Simulation summary

Within r²SCAN, a Zn atom (neighbours O at 1.82, 1.93 and 2.02 Å; nearest metal Zn at 2.54 Å; 3.91 Å from the defect) at an O vacancy holding one H (charge 0; as H on metal; the missing O was bonded to 3 In and 1 Ga; nearest metals Ga at 1.9 Å, In at 2.6 Å, In at 2.6 Å, In at 3.2 Å and Ga at 3.2 Å) in amorphous InGaZnO4 of low density (5.53 g/cm³) (remark: a learned potential made the glass; this form is never the stable one in HSE06) is found to have a net s spin on the atom (in its PAW sphere) of 0.026 electrons, a net p spin on the atom (in its PAW sphere) of 0.051 electrons and a net d spin on the atom (in its PAW sphere) of 0.026 electrons.